Computed values

Q: What does GGA-PBEsol give for interstitial Be in beta-Ga2O3 [C2/m] (in the lowest form on its migration path) (remark: not checked against measurements)?
A: The min eig(P$_{ij}$), elastic dipole tensor, q = +2, E$_F$ − E$_{VBM}$ = 0 (positive for expansion) is -1.3 eV, the intermediate principal value of the elastic dipole tensor (positive = expansive) for charge state +2, Fermi level at the VBM is 2.3 eV and the highest principal component of the elastic dipole tensor, P$_{max}$ (charge state +2, Fermi level at the valence band maximum, positive for expansion of the host) is 8.6 eV.

Q: What does RPBE//rev-vdW-DF2 give for AlBr$_2$Cl on the γ-TiAl(110) surface terminated by Al (remark: the same calculation in rev-vdW-DF2 missed its lab check on binding energies)?
A: The harmonic Gibbs free energy of adsorption at 10 Pa and 200 °C is 0.09 eV, the harmonic Gibbs free energy of adsorption at 10 Pa and 300 °C is 0.35 eV and the harmonic Gibbs free energy of adsorption at 10 Pa and 400 °C is 0.61 eV.

Task: estimate the HSE result for hexagonal AgLuSn [P$\bar{6}$2m] (r2SCAN structure).
Answer: specific Sharvin conductance, (0001) plane 0.125 ×10¹⁵ S/m², specific Sharvin conductance, (10$\bar{1}$0) plane 0.0767 ×10¹⁵ S/m², specific Sharvin conductance, (11$\bar{2}$0) plane 0.0746 ×10¹⁵ S/m² and specific Sharvin conductance, (10$\bar{1}$1) plane 0.115 ×10¹⁵ S/m²

Q: What does r2SCAN+rVV10 give for a free-standing (111) film of 2 cation layers cut from polar orthorhombic (Pca21) HfO2 (polar axis c, bare) (remark: not checked against measurements; includes the effect of the field from its faces' net charge)?
A: The surface excess energy per unit area relative to the parent crystal, averaged over both sides is 1.603 J/m^2 and the relative energy with the bulk monoclinic (P21/c) phase set to zero is 1168.6 meV per cation.

Q: What does r2SCAN+rVV10 give for the reaction HfCp(NMe2)3 → C11H22HfN3* + H* (by C-H scission; HfCp(NMe2)3 = (cyclopentadienyl)tris(dimethylamido)hafnium) at a full inhibitor layer of methanethiol (bound by MeSH → CH3S* + ½ H2; 6.1 per nm²), less one molecule per cell, on clean Cu(111) surface (1.48 nm² cell) (remark: an unconfirmed saddle; the inhibitors move aside, over an unknown barrier)?
A: The Bader charge on the reacting Cu atom in the transition state is 0.08 e, the Bader charge on the reacting C atom in the transition state is 0.57 e and the Bader charge on the reacting H atom in the transition state is -0.23 e.

Task: estimate the LAK ΔSCF on r2SCAN geometries result for an O atom (neighbours Zn at 1.96 Å (which has 4 O), Zn at 1.99 Å (5 O), In at 2.08 Å (4 O), Zn at 2.16 Å (4 O); 3.14 Å from the defect) at an O vacancy holding one H (charge +1; as H on metal; the missing O was bonded to 2 In and 1 Ga; nearest metals Ga at 1.5 Å, In at 2.2 Å, In at 2.7 Å, Ga at 3.5 Å and Ga at 3.6 Å) in a-InGaZnO$_4$ (cooling rate 270 K/ps) (remark: not checked against measurements; a learned potential made the glass; without the cell's charged background, about 0.2 eV higher per unit of positive charge).
Answer: E$_B$(O 1s) − ⟨E$_B$(O 1s, defect-free film)⟩ -0.26 eV

Task: estimate the r2SCAN+rVV10 result for SnCl4 adsorbed on fluorinated α-Al2O3(0001), with 15.3 bridging F per nm² (coverage 0.73 per nm², intact).
Answer: E$_{def}$(surface) 0.00 eV, E(adsorbate in adsorbed geometry) − E(relaxed free adsorbate) 0.00 eV, interaction energy (E$_{int}$) of the distorted fragments, adsorbate and surface -0.36 eV, nonlocal dispersion contribution to the adsorption energy -0.29 eV, ΔZPE of adsorption 0.01 eV and harmonic wavenumber of the highest-frequency adsorbate mode 397 cm⁻¹

Task: estimate the ωB97X-D3(BJ) result for gaseous SiH3(NHMe)⁺ (doublet, cation of: (methylamino)silane).
Answer: maximum H-Si-N angle 103 °

Q: What does r²SCAN give for aluminum-site gallium (GaAl) in cubic AlSb [F$\bar{4}$3m] (neutral)?
A: The Ga displacement from the ideal lattice site is 0.00 angstrom.

Task: estimate the r2SCAN ΔSCF on HSE06 geometries result for an O atom (bonded to 2 Al at 1.71 to 1.77 Å with an angle of 135°; 3.0 Å into the amorphous Al2O3 from the interface) in a stack of a-Al$_2$O$_3$-coated ZnO(11$\bar{2}$0) (remark: atoms' shifts narrowly missed their lab check; one small model of the interface; includes this model's interface dipole).
Answer: E$_B$ − ⟨E$_B$⟩ for O 1s (average taken inside the ZnO) -0.80 eV

Q: What does LAK on r2SCAN geometries give for an O atom (bonded to 2 In, 1 Ga and 1 Zn; 3.99 Å from the defect) at interstitial H (charge -1; as H on metal; nearest metals In at 2.1 Å, In at 2.2 Å, In at 2.2 Å, In at 2.9 Å and Zn at 2.9 Å) in non-crystalline In–Ga–Zn oxide with [In]:[Ga]:[Zn] = 5:1:6 (remark: such values missed their lab check; a learned potential made the glass; usually not the lowest form at this charge)?
A: The ¹⁷O C_Q is -2.22 MHz.

Task: estimate the HISS result for vanadium (V, which isn't a vacancy) on In's site in bixbyite In2O3 [Ia-3] (on the In site with 6 O neighbours at a mean 2.19 Å, net spin 1 μB at charge +1 and 2 μB at charge 0) (remark: this method missed its lab check).
Answer: (+/0) thermodynamic transition level above the valence band edge 2.37 eV and (+/0) thermodynamic transition level below the conduction band edge 1.18 eV

Task: estimate the transition-state theory on optB88-vdW//r2SCAN+rVV10 result for HfCl4 adsorbed on a full inhibitor layer of thiophene (bound by thiophene → C4H4S*; 2.5 per nm²) on clean Ru(0001) surface (1.57 nm² cell, gas at 10 Pa) (remark: not checked against measurements; with estimated vibrations).
Answer: common logarithm of the fraction of sites occupied by the intact molecule at equilibrium at 250 °C, disregarding reactions -4.4

Task: estimate the HSE result for nitrogen substituting for oxygen in amorphous indium gallium oxide with In:Ga = 1:1 (at an O site originally bonded to Ga at 2.02 Å, In at 2.09 Å, In at 2.17 Å, In at 2.33 Å) (remark: a learned potential made the glass; not checked against measurements, and a related check on crystals missed; a single hole may be bound too weakly; one site in one model).
Answer: effective two-electron correlation energy (U_eff) -0.54 eV

Q: What does one-shot HSE06 on r2SCAN+rVV10 orbitals and geometries give for a freestanding (112)-oriented tetragonal Hf$_{0.5}$Zr$_{0.5}$O$_2$ (P42/nmc) thin film with a thickness of 8 cation layers (indexed on a 3.6 × 3.6 × 5.2 Å cell, Hf and Zr in alternate planes, at -3% biaxial strain, bare) (remark: not checked against measurements; the film left that phase as it relaxed, and what it became depends on the search)?
A: The (E$_{slab}$ − N·E$_{bulk}$)/(2A), with E$_{bulk}$ at the same strain as the slab is 1.371 J/m^2 and the ΔE vs. unstrained bulk m-phase (P21/c) is 553.4 meV per cation.

Task: estimate the HSE06 on r2SCAN geometries result for an O atom (bonded to 2 In, 1 Ga and 2 Zn; 3.29 Å from the defect) at an O vacancy holding one H (charge -1; as H on metal; the missing O was bonded to 2 Ga and 1 Zn; nearest metals In at 1.8 Å, Zn at 2.1 Å, Ga at 2.7 Å, In at 3.0 Å and Ga at 3.1 Å) in non-crystalline In–Ga–Zn oxide with [In]:[Ga]:[Zn] = 1:1:2 (remark: such values missed their lab check; a learned potential made the glass; it may ionize in a larger cell; metals trap two of the electrons, and in HSE06 such forms are almost never as stable as charge +1).
Answer: ¹⁷O C_Q -1.49 MHz